Relaxed structures from a DFT study of N on O's site in amorphous Ga-Zn oxide (Ga:Zn = 1:2)

They can include metastable forms and reference structures, such as a clean host or a free molecule. Learned potentials proposed many of the starting structures, and made any amorphous part.

A periodic cell (Ga24NO83Zn48, charge +1), relaxed in r2SCAN:
156
Lattice="12.6194 0 0 0 12.6194 0 0 0 12.6194" pbc="T T T"
O 3.078 0.062 0.074
O 8.454 12.182 0.151
Ga 9.947 0.583 0.325
Zn 1.987 1.77 0.263
O 3.209 3.263 0.319
Zn 11.868 10.282 0.291
Zn 3.413 7.436 0.459
O 1.596 8.312 0.517
Zn 8.607 10.343 0.491
Ga 2.496 10.927 0.463
O 9.523 8.625 0.871
Zn 4.756 0.575 1.004
O 11.829 3.713 0.982
Zn 7.629 7.703 0.956
N 6.929 9.526 1.093
O 2.326 5.902 1.178
Ga 6.109 3.631 1.443
Ga 5.103 9.743 1.396
O 11.662 7.045 1.506
O 0.852 1.252 1.74
Ga 3.24 4.461 1.757
Ga 0.988 6.994 1.785
O 5.008 5.051 1.889
O 10.313 1.339 1.97
O 5.449 2.014 2.038
Ga 11.956 2.212 2.052
O 4.377 8.188 2.145
O 11.845 9.871 2.109
O 5.056 11.476 2.14
Zn 11.307 5.153 2.192
O 2.118 10.907 2.252
Ga 10.681 8.513 2.356
O 7.583 10.074 2.401
O 7.571 3.767 2.544
O 7.389 6.886 2.722
Zn 1.56 0.038 3.011
Zn 6.779 11.775 3.022
Zn 5.377 6.549 3.098
Zn 0.834 9.732 3.134
O 7.949 0.527 3.301
O 0.339 5.451 3.299
O 2.959 3.702 3.391
O 1.497 7.824 3.426
Ga 8.041 5.293 3.476
O 9.869 5.252 3.503
Zn 4.279 2.296 3.565
Ga 9.666 0.955 3.726
Zn 7.956 8.543 3.672
O 3.325 0.658 3.77
Zn 7.329 2.276 3.78
O 12.01 2.703 3.802
Zn 1.072 3.686 3.889
Zn 3.42 8.364 3.933
Zn 4.019 11.477 3.851
O 9.849 8.797 3.95
O 10.725 12.249 4.321
Zn 10.579 3.781 4.524
Ga 0.704 6.629 4.708
Zn 9.969 10.574 4.661
O 9.168 2.389 4.879
O 6.825 5.364 4.886
O 4.439 6.961 4.866
O 6.528 8.825 4.86
O 3.287 10.054 4.881
O 5.774 2.23 5.007
O 0.29 9.722 5
O 5.784 11.788 5.01
O 1.182 12.242 4.975
Zn 2.32 1.129 5.435
O 1.622 2.887 5.622
Zn 6.243 7.095 5.719
Ga 1.735 10.528 5.733
Zn 11.997 12.465 5.713
O 1.93 5.848 5.808
O 11.891 7.11 5.767
Ga 6.668 10.346 5.824
Zn 2.927 4.264 5.95
O 8.477 10.726 5.947
Ga 5.456 0.716 6.045
Zn 6.157 3.908 6.021
Zn 11.709 8.935 6.264
O 11.125 3.954 6.418
Zn 3.368 6.97 6.57
O 3.738 0.872 6.762
Zn 0.072 2.857 6.786
O 11.068 10.764 6.823
Zn 9.346 3.202 6.867
Zn 11.28 5.796 7.002
O 4.417 3.821 7.081
O 12.204 1.038 7.187
O 2.168 8.422 7.168
O 7.612 3.979 7.319
O 7.181 7.146 7.434
O 1.69 11.015 7.547
O 6.324 0.47 7.636
O 6.219 9.969 7.563
Ga 9.337 10.681 7.586
Zn 3.018 12.286 8.079
Ga 7.878 5.594 8.158
Zn 3.504 2.526 8.32
O 9.731 5.695 8.253
O 4.084 6.514 8.303
Ga 0.87 7.734 8.31
Zn 12.483 10.858 8.326
Zn 10.852 0.616 8.449
Zn 7.963 0.935 8.387
O 1.344 3.127 8.419
O 0.125 6.068 8.403
O 12.053 8.901 8.372
O 9.584 2.165 8.549
Ga 7.16 8.675 8.503
O 8.971 9.187 8.647
Zn 2.885 9.603 8.573
O 9.27 12.153 8.627
Zn 5.014 4.899 8.666
Zn 5.862 11.524 8.673
O 2.86 1.022 9.442
Zn 0.93 1.458 9.355
Ga 0.81 4.629 9.355
O 3.957 11.004 9.419
O 12.392 12.374 9.564
O 6.679 5.492 9.665
Zn 10.567 8.556 9.675
O 1.899 8.341 9.825
Ga 10.451 5.324 9.918
Zn 3.124 6.811 9.928
O 4.593 3.381 9.972
O 6.068 8.473 9.997
O 11.853 4.162 10.214
O 7.466 1.708 10.275
Ga 9.156 2.499 10.321
O 2.093 5.241 10.44
O 6.605 11.152 10.373
O 9.174 4.255 10.722
O 10.299 6.923 10.706
Zn 3.774 0.061 10.834
Ga 5.984 6.861 10.819
Zn 5.175 10.007 10.878
Ga 5.865 2.475 10.957
O 0.629 1.608 11.405
Zn 3.428 4.321 11.376
Zn 0.94 8.852 11.404
O 11.626 9.122 11.372
Ga 0.055 12.442 11.394
Zn 7.191 12.579 11.398
O 4.297 6.562 11.511
O 10.248 1.8 11.591
Zn 7.678 4.922 11.565
O 5.379 0.851 11.699
Zn 11.819 3.047 11.802
O 1.09 10.925 11.876
O 7.243 6.639 12.12
O 6.493 3.591 12.273
Zn 10.841 7.589 12.36
O 4.021 9.913 12.476
O 11.323 12.07 12.541

A periodic cell (Ga24NO83Zn48, charge +1), relaxed in HSE06:
156
Lattice="12.6194 0 0 0 12.6194 0 0 0 12.6194" pbc="T T T"
O 3.087 0.059 0.081
O 8.493 12.175 0.156
Ga 9.973 0.589 0.321
Zn 1.96 1.717 0.318
O 3.179 3.211 0.267
Zn 11.905 10.308 0.292
Zn 3.399 7.467 0.459
O 1.584 8.342 0.543
Zn 8.61 10.335 0.491
Ga 2.498 10.931 0.465
O 9.525 8.625 0.881
Zn 4.769 0.561 1.019
O 11.851 3.708 1.019
Zn 7.636 7.709 0.961
O 2.304 5.914 1.135
N 6.938 9.536 1.126
Ga 5.109 9.749 1.389
Ga 6.09 3.637 1.459
O 11.669 7.049 1.507
Ga 3.207 4.454 1.665
O 0.808 1.199 1.758
Ga 0.991 6.995 1.8
O 4.97 5.042 1.871
O 10.316 1.347 1.964
O 5.434 2.023 2.041
Ga 11.958 2.212 2.086
O 4.378 8.206 2.142
O 11.848 9.87 2.103
Zn 11.32 5.161 2.209
O 2.123 10.907 2.249
O 5.062 11.472 2.151
Ga 10.694 8.512 2.348
O 7.573 10.059 2.404
O 7.545 3.776 2.554
O 7.369 6.875 2.718
Zn 1.577 0.028 3.029
Zn 6.789 11.76 3.022
Zn 5.349 6.545 3.076
Zn 0.838 9.72 3.121
O 2.885 3.617 3.231
O 7.933 0.535 3.263
O 0.35 5.477 3.308
O 1.51 7.818 3.441
O 9.853 5.241 3.487
Ga 8.033 5.294 3.473
Zn 4.247 2.311 3.552
Ga 9.642 0.948 3.703
Zn 7.964 8.52 3.661
O 3.333 0.654 3.807
Zn 7.313 2.271 3.771
O 12.018 2.732 3.817
Zn 1.095 3.717 3.913
Zn 3.43 8.376 3.927
O 9.856 8.779 3.936
Zn 4.029 11.481 3.857
O 10.697 12.222 4.243
Zn 10.546 3.765 4.516
Zn 9.946 10.561 4.634
Ga 0.719 6.623 4.728
O 9.148 2.367 4.865
O 6.837 5.359 4.893
O 4.45 6.982 4.86
O 6.562 8.818 4.872
O 3.298 10.06 4.886
O 5.762 2.227 5.011
O 0.303 9.729 4.993
O 5.809 11.782 5.017
O 1.195 12.236 4.98
Zn 2.317 1.131 5.457
O 1.601 2.876 5.642
Zn 11.975 12.421 5.628
Zn 6.258 7.089 5.71
Ga 1.745 10.528 5.723
O 1.933 5.823 5.833
O 11.906 7.109 5.777
Ga 6.686 10.336 5.817
O 8.479 10.748 5.931
Ga 5.478 0.701 6.027
Zn 6.154 3.91 6.014
Zn 2.774 4.214 6.307
Zn 11.727 8.934 6.258
O 11.067 3.981 6.403
Zn 3.37 6.973 6.551
O 3.763 0.826 6.772
Zn 12.599 2.816 6.753
O 11.064 10.754 6.789
Zn 9.322 3.215 6.883
Zn 11.255 5.807 7.011
O 12.097 1.003 7.073
O 4.449 3.786 7.14
O 2.164 8.414 7.164
O 7.59 3.995 7.337
O 7.189 7.154 7.435
O 1.693 10.999 7.536
O 6.249 9.992 7.555
Ga 9.35 10.692 7.559
O 6.273 0.548 7.68
Zn 2.977 12.268 8.107
Ga 7.868 5.606 8.171
Zn 3.939 2.284 8.297
O 9.714 5.707 8.277
O 4.062 6.484 8.289
Ga 0.861 7.756 8.309
Zn 12.48 10.9 8.287
Zn 10.85 0.631 8.427
Zn 7.958 0.925 8.418
O 1.112 3.164 8.395
O 0.088 6.112 8.42
O 12.063 8.938 8.375
Ga 7.197 8.691 8.479
O 9.578 2.173 8.562
O 8.995 9.207 8.618
Zn 2.877 9.585 8.576
O 9.27 12.155 8.604
Zn 5.025 4.906 8.696
Zn 5.858 11.527 8.663
O 2.921 1.044 9.446
Zn 1.002 1.549 9.408
Ga 0.735 4.664 9.357
O 3.951 10.999 9.412
O 12.436 12.432 9.524
O 6.667 5.527 9.679
Zn 10.581 8.583 9.679
O 1.894 8.32 9.823
Zn 3.137 6.79 9.944
O 4.694 3.288 9.959
Ga 10.405 5.371 9.957
O 6.138 8.509 9.976
O 7.509 1.685 10.312
Ga 9.177 2.511 10.331
O 11.837 4.29 10.337
O 2.147 5.16 10.349
O 6.582 11.179 10.368
O 9.141 4.264 10.717
O 10.233 6.975 10.718
Ga 6.005 6.922 10.823
Zn 3.804 0.04 10.854
Zn 5.181 9.989 10.86
Ga 5.935 2.437 11.02
Zn 3.3 4.007 11.209
O 0.64 1.618 11.416
Zn 0.958 8.856 11.408
O 11.647 9.124 11.384
Ga 0.06 12.453 11.356
Zn 7.223 12.552 11.417
O 4.314 6.801 11.488
O 10.264 1.826 11.605
Zn 7.652 4.936 11.573
O 5.408 0.828 11.732
Zn 11.822 3.073 11.836
O 1.102 10.947 11.866
O 7.242 6.653 12.126
O 6.517 3.584 12.304
Zn 10.843 7.609 12.362
O 4.038 9.957 12.477
O 11.325 12.072 12.488

A periodic cell (Ga24NO83Zn48, net moment 1 μB), relaxed in r2SCAN:
156
Lattice="12.6194 0 0 0 12.6194 0 0 0 12.6194" pbc="T T T"
O 3.096 0.037 0.069
O 3.176 3.219 0.241
Ga 9.915 0.598 0.335
Zn 1.983 1.696 0.303
Zn 3.351 7.664 0.35
O 8.426 12.159 0.253
N 6.781 9.428 0.421
Zn 11.835 10.329 0.351
O 1.461 8.352 0.53
Ga 2.446 10.918 0.481
Zn 7.685 7.705 0.948
Zn 4.793 0.514 0.989
O 11.869 3.736 0.997
Zn 8.485 10.394 1.035
O 2.359 5.966 1.073
O 9.476 8.586 1.078
Ga 5.112 9.712 1.286
Ga 6.094 3.604 1.438
O 11.666 7.036 1.542
Ga 3.221 4.488 1.632
O 0.819 1.213 1.763
Ga 1.006 6.976 1.778
O 10.295 1.416 1.945
O 4.997 5.023 1.865
O 5.409 1.996 2.016
Ga 11.963 2.231 2.062
O 5.191 11.409 2.118
Zn 11.327 5.155 2.207
O 4.465 8.19 2.156
O 11.817 9.878 2.162
O 2.133 10.945 2.289
O 7.569 3.795 2.512
Ga 10.731 8.461 2.475
O 7.391 6.948 2.719
O 8.12 10.389 2.926
Zn 5.351 6.549 3.037
Zn 1.518 0.036 3.069
Zn 0.879 9.71 3.086
O 2.881 3.631 3.196
Zn 6.808 11.82 3.158
O 7.915 0.671 3.273
O 0.364 5.473 3.312
Ga 8.03 5.322 3.438
O 1.565 7.792 3.41
Zn 4.22 2.297 3.531
O 9.857 5.312 3.479
Ga 9.641 1.061 3.703
Zn 8.028 8.547 3.719
O 3.324 0.634 3.792
Zn 7.291 2.372 3.825
O 11.988 2.764 3.801
Zn 3.986 11.443 3.765
Zn 1.095 3.703 3.885
Zn 3.471 8.381 3.907
O 9.999 8.736 4.14
O 10.645 12.277 4.215
Zn 9.537 10.761 4.271
Zn 10.568 3.86 4.532
Ga 0.751 6.643 4.73
O 6.811 5.339 4.839
O 4.424 6.944 4.85
O 6.541 8.8 4.846
O 9.145 2.473 4.88
O 0.379 9.64 4.934
O 3.337 10.044 4.888
O 5.724 2.244 5.019
O 5.765 11.791 5.008
O 1.188 12.175 4.989
Zn 2.274 1.094 5.456
O 1.609 2.876 5.613
Zn 11.942 12.284 5.604
Zn 6.214 7.063 5.671
Zn 11.399 8.969 5.719
O 11.947 7.132 5.801
Ga 6.631 10.328 5.805
Ga 1.766 10.419 5.775
O 1.935 5.845 5.877
O 8.426 10.769 5.918
Ga 5.452 0.705 6.047
Zn 6.137 3.927 6.022
Zn 2.791 4.223 6.254
O 11.068 4.011 6.419
Zn 3.368 7.023 6.563
Zn 12.589 2.809 6.713
O 11.126 10.689 6.705
O 3.731 0.895 6.775
Zn 9.316 3.168 6.86
O 12.09 0.992 6.966
Zn 11.252 5.844 7.025
O 4.437 3.827 7.144
O 2.166 8.491 7.158
O 7.591 3.977 7.322
O 7.209 7.083 7.345
O 6.178 9.896 7.526
Ga 9.424 10.666 7.465
O 1.661 11.024 7.546
O 6.259 0.46 7.682
Zn 2.894 12.348 8.096
Ga 7.878 5.573 8.171
Zn 3.896 2.321 8.309
O 9.719 5.748 8.302
O 4.141 6.591 8.281
Ga 0.784 7.857 8.251
Ga 7.271 8.636 8.337
Zn 12.441 10.885 8.27
Zn 10.898 0.658 8.369
O 1.041 3.171 8.382
O 0.06 6.177 8.428
Zn 7.951 0.742 8.457
O 9.577 2.142 8.531
O 9.042 9.172 8.511
O 9.382 12.113 8.547
O 12.039 9.014 8.573
Zn 4.994 4.949 8.698
Zn 2.868 9.644 8.658
Zn 5.736 11.409 8.668
Ga 0.714 4.704 9.322
O 3.913 11.126 9.341
Zn 0.998 1.582 9.441
O 2.904 1.099 9.489
O 12.44 12.467 9.507
O 6.668 5.515 9.681
Zn 10.54 8.599 9.729
O 1.863 8.354 9.816
O 4.684 3.32 9.942
Zn 3.119 6.862 9.896
Ga 10.394 5.426 9.996
O 6.459 8.45 9.975
O 6.929 11.303 10.145
O 2.199 5.171 10.227
O 7.496 1.689 10.272
Ga 9.165 2.517 10.28
O 11.844 4.36 10.375
O 9.127 4.272 10.695
Ga 5.987 6.913 10.816
O 10.115 7.005 10.803
Zn 3.799 12.507 10.823
Ga 5.893 2.403 10.981
Zn 3.271 4.036 11.197
Zn 6.62 9.859 11.23
Zn 7.278 0.001 11.431
O 0.604 1.636 11.443
O 4.29 6.822 11.441
Zn 0.871 8.895 11.371
Ga 0.009 12.463 11.352
O 11.555 9.141 11.467
O 10.215 1.829 11.599
Zn 7.622 4.909 11.551
O 5.416 0.756 11.681
Zn 11.792 3.071 11.82
O 1.032 10.963 11.889
O 7.119 6.569 12.225
O 6.516 3.526 12.28
Zn 10.784 7.635 12.444
O 11.285 12.098 12.515
O 3.828 9.823 12.581

A periodic cell (Ga24NO83Zn48, net moment 1 μB), relaxed in HSE06:
156
Lattice="12.6194 0 0 0 12.6194 0 0 0 12.6194" pbc="T T T"
O 3.094 0.049 0.063
O 3.158 3.228 0.244
O 8.442 12.142 0.246
Ga 9.918 0.596 0.332
Zn 1.969 1.701 0.303
Zn 11.852 10.345 0.345
Zn 3.346 7.645 0.358
N 6.752 9.432 0.415
O 1.459 8.331 0.531
Ga 2.443 10.939 0.477
Zn 4.794 0.513 0.988
O 11.848 3.733 0.998
Zn 7.706 7.691 0.954
Zn 8.529 10.385 1.034
O 2.358 5.96 1.091
O 9.481 8.587 1.072
Ga 5.083 9.717 1.294
Ga 6.086 3.609 1.44
O 11.665 7.037 1.548
Ga 3.219 4.482 1.637
O 0.815 1.23 1.772
Ga 1.006 6.967 1.789
O 10.302 1.403 1.942
O 4.99 5.021 1.871
O 5.399 2.005 2.008
Ga 11.955 2.237 2.062
O 11.814 9.876 2.15
O 5.193 11.406 2.118
Zn 11.328 5.156 2.216
O 4.461 8.193 2.157
O 2.118 10.955 2.275
O 7.557 3.8 2.51
Ga 10.738 8.462 2.465
O 7.391 6.945 2.721
O 8.124 10.381 2.914
Zn 5.346 6.548 3.045
Zn 1.525 0.041 3.063
Zn 0.876 9.708 3.074
O 7.913 0.671 3.242
O 2.884 3.631 3.201
Zn 6.82 11.808 3.158
O 0.372 5.486 3.305
Ga 8.026 5.319 3.436
O 1.559 7.796 3.412
Zn 4.223 2.295 3.528
O 9.845 5.294 3.477
Ga 9.632 1.053 3.692
Zn 8.036 8.546 3.716
O 3.324 0.637 3.798
Zn 7.296 2.365 3.814
O 11.986 2.79 3.787
Zn 4.002 11.456 3.776
Zn 1.098 3.712 3.89
Zn 3.466 8.38 3.915
O 10.008 8.732 4.125
O 10.629 12.276 4.211
Zn 9.535 10.752 4.269
Zn 10.552 3.845 4.539
Ga 0.755 6.643 4.729
O 6.809 5.338 4.833
O 9.14 2.455 4.874
O 4.432 6.96 4.86
O 6.564 8.8 4.856
O 0.384 9.654 4.927
O 3.324 10.057 4.876
O 5.735 2.235 5.019
O 5.781 11.786 5.012
O 1.178 12.195 4.987
Zn 2.28 1.1 5.458
O 1.6 2.875 5.622
Zn 11.927 12.291 5.598
Zn 6.23 7.065 5.668
Zn 11.414 8.963 5.705
O 11.947 7.122 5.789
Ga 6.647 10.325 5.809
Ga 1.758 10.457 5.752
O 1.948 5.842 5.856
O 8.435 10.764 5.921
Ga 5.463 0.7 6.045
Zn 6.141 3.92 6.019
Zn 2.783 4.217 6.26
O 11.055 4.013 6.421
Zn 3.361 7.019 6.576
Zn 12.578 2.805 6.722
O 11.13 10.68 6.707
O 3.743 0.883 6.77
Zn 9.316 3.163 6.871
O 12.053 0.996 6.959
Zn 11.254 5.844 7.03
O 4.438 3.816 7.143
O 2.163 8.476 7.175
O 7.594 3.986 7.317
O 7.217 7.081 7.35
O 6.195 9.893 7.524
Ga 9.432 10.661 7.463
O 1.672 11.023 7.531
O 6.261 0.459 7.679
Zn 2.91 12.337 8.095
Ga 7.88 5.573 8.172
Zn 3.927 2.301 8.306
O 9.715 5.745 8.313
O 4.133 6.568 8.29
Ga 0.788 7.859 8.268
Ga 7.281 8.632 8.335
Zn 12.454 10.884 8.259
Zn 10.887 0.655 8.379
O 1.009 3.179 8.397
O 0.071 6.178 8.423
Zn 7.946 0.727 8.48
O 9.561 2.135 8.545
O 9.044 9.174 8.51
O 9.379 12.102 8.541
O 12.051 9.018 8.588
Zn 5 4.935 8.694
Zn 2.866 9.639 8.652
Zn 5.743 11.4 8.663
Ga 0.701 4.711 9.334
O 3.918 11.123 9.338
O 2.905 1.095 9.478
Zn 1.005 1.59 9.451
O 12.441 12.47 9.502
O 6.668 5.513 9.675
Zn 10.545 8.605 9.735
O 1.87 8.352 9.823
O 4.688 3.305 9.95
Zn 3.114 6.846 9.905
Ga 10.381 5.428 10.005
O 6.459 8.445 9.962
O 6.928 11.324 10.145
O 2.183 5.164 10.245
O 7.494 1.697 10.287
Ga 9.157 2.524 10.288
O 11.835 4.378 10.387
O 9.121 4.273 10.705
Ga 5.991 6.913 10.804
O 10.131 7.008 10.805
Zn 3.802 12.515 10.819
Ga 5.896 2.403 10.995
Zn 3.276 4.029 11.193
Zn 6.599 9.864 11.202
Ga 0.003 12.466 11.34
Zn 7.281 0.006 11.438
O 0.594 1.634 11.442
O 4.301 6.832 11.439
Zn 0.88 8.895 11.38
O 11.565 9.143 11.475
O 10.201 1.834 11.604
Zn 7.613 4.914 11.559
O 5.42 0.759 11.687
Zn 11.779 3.079 11.821
O 1.03 10.976 11.891
O 7.138 6.596 12.199
O 6.503 3.535 12.284
Zn 10.803 7.638 12.442
O 11.282 12.103 12.498
O 3.818 9.839 12.587

A periodic cell (Ga24NO83Zn48, charge -1), relaxed in r2SCAN:
156
Lattice="12.6194 0 0 0 12.6194 0 0 0 12.6194" pbc="T T T"
O 3.072 0.027 0.071
Ga 9.911 0.629 0.34
Zn 1.989 1.692 0.315
O 3.123 3.257 0.255
Zn 3.43 7.736 0.282
Zn 11.814 10.339 0.333
O 8.409 12.242 0.285
O 1.538 8.483 0.398
N 6.8 9.445 0.409
Ga 2.42 10.88 0.458
Zn 7.59 7.736 0.9
Zn 4.78 0.492 0.992
Zn 8.335 10.445 1.048
O 11.926 3.738 1.058
O 2.296 6.022 1.073
O 9.466 8.535 1.128
Ga 5.177 9.767 1.229
Ga 6.028 3.612 1.43
O 11.737 7.047 1.541
Ga 3.139 4.528 1.641
Ga 1.025 7.194 1.627
O 0.823 1.183 1.765
O 10.294 1.444 1.945
O 4.928 5.033 1.856
O 5.353 2.003 2.011
Ga 11.981 2.21 2.096
O 4.434 8.236 2.098
O 11.852 9.85 2.135
O 5.183 11.444 2.143
Zn 11.382 5.195 2.222
O 2.121 10.936 2.27
O 7.514 3.799 2.489
Ga 10.734 8.467 2.48
O 7.354 6.944 2.707
Zn 5.338 6.602 2.956
O 8.158 10.42 2.98
Zn 1.532 0.026 3.082
Zn 0.873 9.762 3.127
O 2.806 3.637 3.194
Zn 6.82 11.839 3.156
O 7.938 0.68 3.333
Ga 8.013 5.319 3.409
O 9.835 5.314 3.434
O 1.494 7.737 3.379
Zn 4.176 2.314 3.526
Ga 9.678 1.104 3.722
O 0.093 5.307 3.699
Zn 8.036 8.556 3.651
O 3.317 0.638 3.819
Zn 7.295 2.389 3.82
Zn 3.44 8.374 3.839
Zn 3.996 11.445 3.775
O 11.963 2.604 3.871
Zn 1.05 3.629 3.976
O 10.032 8.721 4.163
O 10.661 12.295 4.224
Zn 9.533 10.796 4.303
Zn 10.652 3.919 4.506
O 6.835 5.309 4.846
Ga 0.738 6.631 4.788
O 4.435 6.966 4.789
O 6.59 8.791 4.845
O 3.324 10.019 4.848
O 9.162 2.531 4.864
O 0.378 9.622 4.942
O 5.716 2.238 5.011
O 5.765 11.778 5.015
O 1.207 12.134 4.999
Zn 2.27 1.055 5.491
Zn 6.243 7.042 5.615
Zn 11.969 12.295 5.599
O 1.639 2.849 5.685
Zn 11.369 8.999 5.706
Ga 1.786 10.336 5.818
Ga 6.651 10.319 5.801
O 1.981 5.873 5.907
Ga 5.466 0.699 6.045
Zn 6.152 3.907 6.024
O 8.431 10.801 5.951
O 12.115 7.247 6.068
Zn 2.799 4.237 6.281
O 11.08 4.025 6.418
Zn 3.421 7.065 6.521
Zn 12.587 2.817 6.748
O 11.135 10.706 6.715
O 3.75 0.883 6.79
Zn 9.321 3.148 6.824
O 12.119 0.989 6.972
Zn 11.264 5.827 7.066
O 2.167 8.539 7.071
O 4.451 3.817 7.151
O 7.604 3.945 7.322
O 7.225 7.047 7.309
O 6.176 9.863 7.511
Ga 9.436 10.662 7.485
O 1.659 11.03 7.56
O 6.267 0.442 7.681
Ga 0.723 7.84 8.071
Zn 2.901 12.343 8.106
Ga 7.878 5.545 8.165
O 4.141 6.6 8.242
Zn 3.93 2.299 8.314
O 9.719 5.739 8.314
Ga 7.276 8.595 8.308
Zn 12.441 10.905 8.285
Zn 10.912 0.661 8.362
O 1 3.185 8.426
Zn 7.949 0.672 8.497
O 9.591 2.129 8.51
O 0.05 6.171 8.482
O 9.052 9.142 8.479
O 12.062 9.036 8.607
O 9.419 12.095 8.587
Zn 5 4.96 8.682
Zn 2.842 9.636 8.658
Zn 5.736 11.372 8.66
O 3.912 11.106 9.335
Ga 0.723 4.719 9.378
O 2.91 1.088 9.499
Zn 1.012 1.589 9.461
O 12.441 12.487 9.516
O 6.665 5.479 9.658
O 1.843 8.325 9.722
Zn 10.536 8.584 9.712
O 4.698 3.292 9.938
Zn 3.129 6.874 9.865
O 6.502 8.396 9.945
Ga 10.393 5.424 10.01
O 6.969 11.294 10.097
O 2.249 5.164 10.218
O 7.514 1.666 10.275
Ga 9.185 2.492 10.26
O 11.861 4.405 10.453
O 9.133 4.245 10.67
Ga 6.042 6.888 10.834
O 10.094 7.008 10.795
Zn 3.789 12.46 10.836
Ga 5.898 2.352 10.971
Zn 3.312 4.021 11.194
Zn 0.828 8.948 11.225
Zn 6.65 9.832 11.207
O 4.313 6.83 11.407
Ga -0.001 12.49 11.361
Zn 7.271 12.564 11.436
O 0.606 1.654 11.459
Zn 7.62 4.821 11.549
O 11.529 9.14 11.468
O 10.244 1.849 11.597
O 5.409 0.713 11.674
O 1.02 10.978 11.842
Zn 11.805 3.09 11.868
O 7.136 6.459 12.234
O 6.477 3.474 12.283
Zn 10.686 7.666 12.45
O 3.863 9.884 12.54
O 11.281 12.116 12.526

A periodic cell (Ga24NO83Zn48, charge -1), relaxed in HSE06:
156
Lattice="12.6194 0 0 0 12.6194 0 0 0 12.6194" pbc="T T T"
O 3.076 0.047 0.072
Ga 9.91 0.63 0.335
Zn 1.975 1.703 0.316
O 3.116 3.264 0.256
Zn 3.411 7.718 0.321
Zn 11.806 10.357 0.341
O 8.418 12.24 0.273
N 6.786 9.448 0.41
O 1.518 8.433 0.452
Ga 2.429 10.916 0.48
Zn 7.59 7.741 0.896
Zn 4.794 0.49 0.989
O 11.874 3.732 1.031
Zn 8.324 10.445 1.045
O 2.321 6.01 1.093
O 9.462 8.548 1.115
Ga 5.169 9.762 1.231
Ga 6.039 3.616 1.431
O 11.717 7.055 1.544
Ga 3.16 4.518 1.651
Ga 1.015 7.124 1.679
O 0.818 1.221 1.78
O 10.297 1.426 1.947
O 4.945 5.032 1.859
O 5.36 2.01 2.001
Ga 11.961 2.228 2.086
O 4.445 8.241 2.118
O 11.835 9.866 2.139
O 5.175 11.44 2.141
Zn 11.365 5.19 2.217
O 2.106 10.957 2.28
O 7.519 3.804 2.491
Ga 10.727 8.477 2.465
O 7.362 6.941 2.706
Zn 5.339 6.604 2.969
O 8.147 10.425 2.977
Zn 1.529 0.044 3.08
Zn 0.864 9.743 3.111
O 2.847 3.634 3.204
Zn 6.811 11.826 3.17
O 7.918 0.683 3.285
Ga 8.015 5.323 3.407
O 9.836 5.284 3.443
O 1.511 7.773 3.384
Zn 4.197 2.3 3.524
O 0.249 5.367 3.495
Zn 8.036 8.56 3.647
Ga 9.646 1.074 3.704
O 3.317 0.639 3.826
Zn 7.294 2.384 3.809
O 11.97 2.67 3.843
Zn 3.993 11.447 3.77
Zn 1.069 3.654 3.945
Zn 3.448 8.379 3.861
O 10.022 8.735 4.14
O 10.639 12.292 4.229
Zn 9.535 10.774 4.3
Zn 10.594 3.869 4.518
Ga 0.738 6.622 4.741
O 6.842 5.308 4.844
O 4.442 6.977 4.815
O 9.145 2.486 4.869
O 6.606 8.79 4.858
O 0.384 9.642 4.946
O 3.315 10.036 4.86
O 5.73 2.227 5.019
O 5.772 11.771 5.024
O 1.192 12.168 5.003
Zn 2.281 1.078 5.488
Zn 6.256 7.043 5.62
Zn 11.946 12.296 5.603
O 1.624 2.862 5.67
Zn 11.393 8.969 5.697
Ga 6.661 10.315 5.807
Ga 1.772 10.406 5.788
O 1.974 5.87 5.864
O 11.994 7.157 5.875
Ga 5.472 0.691 6.047
Zn 6.155 3.904 6.023
O 8.435 10.798 5.954
Zn 2.797 4.24 6.257
O 11.066 4.014 6.415
Zn 3.391 7.054 6.538
Zn 12.58 2.809 6.744
O 11.137 10.683 6.718
O 3.757 0.882 6.787
Zn 9.32 3.142 6.842
O 12.089 0.988 6.976
Zn 11.257 5.837 7.042
O 4.445 3.817 7.144
O 2.166 8.511 7.137
O 7.605 3.953 7.321
O 7.229 7.044 7.321
O 6.19 9.858 7.513
Ga 9.44 10.652 7.48
O 1.676 11.029 7.548
O 6.273 0.431 7.676
Zn 2.922 12.337 8.106
Ga 7.883 5.545 8.168
Ga 0.787 7.858 8.219
Zn 3.931 2.3 8.311
O 9.721 5.735 8.313
O 4.121 6.576 8.259
Ga 7.284 8.591 8.312
Zn 12.457 10.894 8.269
Zn 10.903 0.649 8.38
O 0.987 3.186 8.428
O 0.082 6.179 8.432
Zn 7.95 0.669 8.501
O 9.573 2.113 8.521
O 9.053 9.143 8.484
O 12.073 9.028 8.614
O 9.413 12.081 8.578
Zn 5.004 4.951 8.681
Zn 2.87 9.637 8.655
Zn 5.755 11.361 8.665
O 3.925 11.113 9.336
Ga 0.715 4.726 9.36
O 2.906 1.088 9.489
Zn 1.012 1.591 9.465
O 12.445 12.477 9.516
O 6.666 5.477 9.655
Zn 10.542 8.598 9.725
O 1.874 8.345 9.792
O 4.691 3.289 9.948
Zn 3.142 6.858 9.897
O 6.496 8.386 9.938
Ga 10.383 5.426 10.008
O 6.968 11.291 10.114
O 2.217 5.169 10.237
O 7.502 1.675 10.276
Ga 9.17 2.494 10.263
O 11.856 4.415 10.428
O 9.131 4.244 10.666
Ga 6.046 6.883 10.835
O 10.126 7.008 10.793
Zn 3.789 12.479 10.834
Ga 5.894 2.359 10.978
Zn 3.304 4.032 11.197
Zn 6.648 9.813 11.202
Zn 0.849 8.947 11.307
O 4.329 6.833 11.428
Ga 0 12.485 11.356
Zn 7.271 12.573 11.434
O 0.598 1.648 11.454
O 11.539 9.15 11.477
O 10.227 1.851 11.595
Zn 7.624 4.82 11.556
O 5.41 0.722 11.673
Zn 11.791 3.095 11.844
O 1.022 10.989 11.876
O 7.167 6.473 12.211
O 6.478 3.479 12.284
Zn 10.701 7.673 12.451
O 11.277 12.127 12.511
O 3.838 9.884 12.568
